- α-cristobalite SiO2(101) with 4.9 NH2 per nm², reaction N-H* + SiH2(NEt2)2 → N-SiH2(NEt2)* + HNEt2 (first ligand exchange), 1.63 nm² cell: RPBE//r2SCAN+rVV10 (remark: not checked against measurements; the surface is metastable, as it has a lower form) reactant adsorption energy (negative if bound) 0.64 eV, reaction energy from separated reactants to separated products -0.06 eV, net energy change from isolated reactants to isolated products at the most favorable site examined 0.10 eV, net energy change for adsorption plus surface reaction, starting from separated reactants and excluding product desorption 0.44 eV, energy cost of releasing the product molecule from the surface into the gas phase -0.50 eV
- otherwise H-terminated 4H-SiC(11-20), reaction H(g) + CH3* → CH4(g) (abstraction by a radical) at a surface Si atom, neighbouring C capped by H, 1.07 nm² simulation cell: RPBE//r2SCAN+rVV10 (remark: not checked against measurements) adsorption energy before reaction (negative if bound) 0.04 eV, E_rxn with the gaseous product still adsorbed, relative to the separated reactants -1.45 eV, E_des (product) -0.07 eV
- LiF(100), ligand transfer F* + SiCl(CH3)3 → Cl* + SiF(CH3)3, which hands Cl to a top Li atom (originally bonded to 5 F), 1.18 nm² surface cell: RPBE//r2SCAN+rVV10 (remark: not checked against measurements) adsorption energy before reaction (negative if bound) 0.25 eV, energy change from the separated reactants to the products as adsorbed, desorption not included 1.12 eV, reaction energy with the surface in its lowest-energy configuration found, separated reactants to separated products 0.11 eV
- hydroxylated α-Al2O3(0001) surface (15.3 bridging OH nm⁻²), reaction O-H* + Sb(OEt)3 → O-Sb(OEt)2* + EtOH (first ligand exchange), 1.37 nm² surface cell: rev-vdW-DF2//r2SCAN+rVV10 (remark: not checked against measurements) adsorption energy before reaction (negative if bound) -1.15 eV, reaction energy from separated reactants to separated products -0.49 eV, reaction energy for the lowest-energy site found, between separated reactants and separated products -0.89 eV, E_rxn with the gaseous product still adsorbed, relative to the separated reactants -0.53 eV, E_des (product) 0.04 eV
- adsorbate-free anatase TiO2(001), etch step CCl4(g) → CCl3 (near the surface, with no covalent bond to it) + Cl (on 1 Ti), with the surface's Ti-O and Ti-O parted, where the CCl3 is held as a cation (CCl4 breaking its C-Cl bond), 1.28 nm² surface cell: HSE06-D3(BJ)//r2SCAN+rVV10 (remark: not checked against measurements; the surface is metastable, as it has a lower form) adsorption energy before reaction (negative if bound) -0.69 eV, reaction energy from the separated reactants to the product -0.15 eV
- fluorinated monoclinic-phase ZrO2(-111), surface F density 18.0 nm⁻², etch step *ZrF4 + HCl(g) → *ZrF4-Cl + H (on 1 O), where Cl is shared with Zr (HCl splitting its H-Cl bond), r(Zr–O) 1.97, 1.99 and 2.24 Å, r(Zr–F) 2.02, 2.07, 2.16 and 2.36 Å in the initial state, 1.33 nm² cell: RPBE//r2SCAN+rVV10 (remark: not checked against measurements; the surface is metastable, as it has a lower form) reactant adsorption energy (negative if bound) 0.22 eV
- clean InAs (110), reaction PH3(g) → PH2* + H* (dissociative adsorption; PH2 goes to the In atom and H to the As atom) at two bonded surface atoms (bare In and bare As), 1.57 nm² surface cell: r2SCAN+rVV10 (remark: not checked against measurements) adsorption energy before reaction (negative if bound) -0.70 eV, reaction energy relative to the separated reactants -0.47 eV
- (100) germanium with a 2×1 dimer reconstruction and every dimer atom singly F-terminated, etch step (*Ge)2GeF2 + H2O(g) → (*Ge)GeF2(OH) + *GeH (H2O breaking the Ge-Ge back bond; once the site has reacted with 1 F2), 1.28 nm² surface cell: HSE06-D3(BJ)//r2SCAN+rVV10 (remark: not checked against measurements) reactant adsorption energy (negative if bound) -0.67 eV, reaction energy from separated reactants to product 0.21 eV, reaction energy from separated reactants to product at the most favorable site found 0.15 eV
- MgF2(110), ligand transfer F* + Sn(acac)2 → acac* + SnF(acac), which hands acac to a top Mg atom (originally bonded to 5 F), 1.58 nm² surface cell: RPBE//r2SCAN+rVV10 (remark: not checked against measurements) adsorption energy before reaction (negative if bound) 0.57 eV, reaction energy from the separated reactants to the separated products -0.18 eV, energy change from the separated reactants to the products as adsorbed, desorption not included 1.55 eV, reaction energy of the product desorption step -1.73 eV
- H-covered Si(001)-2×1, reaction Si(SiH3)4(g) + H* → Si(SiH3)3* + SiH4(g) (exchange with a surface group; the two bonds swap partners) at a surface Si atom, 2.36 nm² cell: HSE06-D3(BJ)//r2SCAN+rVV10 with a ωB97M-V cluster correction (remark: not checked against measurements) reactant adsorption energy (negative if bound) -0.73 eV, reaction energy from separated reactants to separated products -0.79 eV, net energy change for adsorption plus surface reaction, starting from separated reactants and excluding product desorption -0.85 eV, energy cost of releasing the product molecule from the surface into the gas phase 0.06 eV
- LaF3(0001), ligand transfer F* + Al(NMe2)3 → NMe2* + AlF(NMe2)2, which hands NMe2 to a top La atom (originally bonded to 9 F), 1.33 nm² surface cell: HSE06-D3(BJ)//r2SCAN+rVV10 (remark: not checked against measurements) adsorption energy before reaction (negative if bound) -2.28 eV, reaction energy from the separated reactants to the separated products 0.59 eV, energy change from the separated reactants to the products as adsorbed, desorption not included -0.45 eV, reaction energy of the product desorption step 1.04 eV
- non-crystalline Si2N2O with functional groups at areal densities of 1.7 nm⁻² (NH2), 3.4 nm⁻² (OH) and 3.4 nm⁻² (NH), etch step (*NH)(*O)Si(OH)2 + H2O(g) → (*O)Si(OH)3 + *NH2 (H2O breaking the Si-N back bond, with a neighbouring group of the surface as the proton's relay; once the site has reacted with 1 H2O), initial d(Si-O) = 1.62, 1.63, 1.66 Å and d(Si-N) = 1.71 Å at the reacting Si, 1.71 Å bond broken, cell area 1.18 nm²: r2SCAN+rVV10 (remark: not checked against measurements; one patch of a glass that a learned potential made; one site of one small amorphous model; the surface is metastable, as it has a lower form) reactant adsorption energy (negative if bound) -0.75 eV, reaction energy from separated reactants to product at the most favorable site found 0.68 eV
- bare GaAs(001)c(4×4)α slab, reaction In(CH3)3(g) → In(CH3)2* + CH3* (dissociative adsorption; In(CH3)2 goes to the As atom and CH3 to the Ga atom) at the two atoms of one dimer (bare Ga and bare As), middle dimer of the dimer group, 1.28 nm² slab cell: RPBE//r2SCAN+rVV10 (remark: not checked against measurements) adsorption energy before reaction (negative if bound) 0.14 eV
- pristine wurtzite ZnO(10-10), reaction SiH(NMe2)3 → SiH(NMe2)2* + NMe2* (dissociative adsorption), 1.34 nm² surface cell: r2SCAN+rVV10 (remark: not checked against measurements) adsorption energy before reaction (negative if bound) -2.46 eV, reaction energy relative to the separated reactants -2.13 eV, reaction energy at the most stable site found, from separated reactants to product -2.66 eV
- clean AlN (10-10), reaction Mg(C5H5)2(g) → MgC5H5* + C5H5* (dissociative adsorption; MgC5H5 goes to the Al atom and C5H5 to the N atom) at two top atoms that face each other across a trough (bare Al and bare N), 1.23 nm² surface cell: RPBE//r2SCAN+rVV10 (remark: not checked against measurements) adsorption energy before reaction (negative if bound) -1.39 eV, reaction energy at the most stable site found, from separated reactants to product 1.52 eV
- bare Ti(0001), reaction H2O → OH* + H* (dissociative adsorption), 1.19 nm² cell: rev-vdW-DF2//r2SCAN+rVV10 (remark: not checked against measurements; its electronic state is in doubt; r2SCAN+rVV10's magnetism here may be an artefact) adsorption energy before reaction (negative if bound) -0.83 eV, reaction energy relative to the separated reactants -3.44 eV, reaction energy at the most stable site found, from separated reactants to product -3.85 eV